Calculated properties

formula; space group; case; functional; result; lab value
BiScTe3; R3m, no. 160; -; r²SCAN+rVV10; "density 6.55 g/cm³; energy above competing phases 23 meV/atom; cohesive energy 3.69 eV/atom"; -
SmCuP2; I4/mmm; (105) surface; r2SCAN; work function 4.19 eV; -
Sr2Ru2O7; Fd-3m, no. 227; -; r2SCAN; formation energy -1.89 eV/atom; -
KNaCl2; R-3m, no. 166; -; r²SCAN+rVV10; "density 2.16 g/cm³; energy above competing phases 19 meV/atom; cohesive energy 3.36 eV/atom"; Na0.5K0.5Cl (alloy, Fm-3m): density = 2.0538 g/cm³ (X-ray density from lattice constant)
LaIr2Ga3; Cmcm, no. 63; -; r2SCAN; formation energy -0.75 eV/atom; -
Th3AlC3; P4/mmm, no. 123; -; r2SCAN; computed band gap 0.00 eV; -
FeCoB2; Pmc21, no. 26; -; r²SCAN+DMFT at 600 K with a fixed double counting; magnetic ions' share of the states at the poorer edge of the gap by DMFT, taken as 0 if there is no gap or a wide band sets it 0.00 %; -
ZrCo2Si2; I4/mmm, no. 139; -; r2SCAN; volume 13.3 Å³/atom; -
C4H4N8; P21/c, no. 14; -; r2SCAN; "density 1.56 g/cm³; energy above competing phases 279 meV/atom; cohesive energy 4.73 eV/atom"; -
TaMo7; Immm; (112) surface; r2SCAN; work function 4.31 eV; -
CrP2Se6; R3, no. 146; -; r²SCAN+rVV10; "largest atomic moment 2.73 μB; magnetisation 0.11 T; size of the spin polarisation at Fermi level 100 %; lead of parallel spins over the best other order 16 meV per magnetic atom"; -
Mg2AlCr3S8; R-3m, no. 166; -; r2SCAN; "shear modulus 37 GPa; Young's modulus 98 GPa"; -
spinel ZnSc2O4; -; -; AFQMC on the volume (with the RPA's size correction); "bulk modulus by AFQMC 175 GPa; volume by AFQMC 11.92 Å³ per atom; correction by AFQMC to the volume 0.4 %"; -
Hf2TiN3; I4/mmm, no. 139; j: 0.0, double counting: following, bands: r2scan, kelvin: 600; r²SCAN+DMFT at 600 K with J = 0 eV; magnetic ions' share of the states at the poorer edge of the gap by DMFT, taken as 0 if there is no gap or a wide band sets it 0.00 %; -
Li2BaTe2; P-3m1, no. 164; -; r2SCAN; bulk modulus 28 GPa; -
YNi2P2; I4/mmm, no. 139; -; PBEsol+DMFT at 600 K with a fixed double counting; magnetic ions' share of the states at the poorer edge of the gap by DMFT, taken as 0 if there is no gap or a wide band sets it 0.00 %; -